Calculated properties

Sc4ZrN5 (scandium zirconium nitride) (space group I4/m), (310) face by r2SCAN meta-GGA => workfunction 2.35 eV